Compound  Space group  System  Method  Remark  Result
SnPbGe2  Pmc21  (001)-plane biaxial strain: +1.6%, cell clamped out of plane  AM05+SOC  -  computed band-gap energy 0.00 eV
NbAgIn2  P4/mmm  -  r²SCAN  -  basal-plane ρλ 22.86 10⁻¹⁶ Ω m²; out-of-plane (c-axis) ρλ product 20.94 10⁻¹⁶ Ω m²
TaRu4Al3  P4/mmm  -  MS0  -  E_form -0.81 eV atom⁻¹
P  Amm2  biaxial ε_∥ = -1%, (001) plane  r2SCAN+D3(BJ)  -  longest P–neighbour distance in the first coordination sphere 2.333 angstrom; strain component in the direction normal to (001) 0.692 %
KLi2SbSe3S  Cm  -  r²SCAN  -  E_form -0.98 eV atom⁻¹
Zn3Se2Te  P3m1  -  MS-B86bl  -  hole eff. mass (directional harmonic avg.) 0.240 m_0
Mg2Hg3Te5  I-4m2  -  PBEsol  doubtful: the gap is so narrow that the bands may be inverted  hole eff. mass (directional harmonic avg.) 0.090 m_0
ordered Ba0.5Sr0.5PtGe3  Amm2  -  vdW-DF-cx  doubtful: it includes the strain energy of another functional's geometry  E_form -0.69 eV atom⁻¹
Al2B2P3As  P3m1  -  AM05  -  average DOS within approximately ±0.2 eV of the Fermi level 0.086 states/eV per atom
CsPb2F5  I4/mmm  uniaxially strained by +1.6% along [100], zero transverse strain  PBEsol  -  E_strain 1.406 meV per atom; σ (uniaxial, tension positive) 1.443 GPa
HfTi2  P-62m  -  PBEsol  -  mean atomic volume 18.4 Å3/atom
K2AgSb  Cmcm  -  r2SCAN+D4  -  mean clamped-ion dielectric constant 6.490; isotropically averaged refractive index n(λ → ∞) 2.548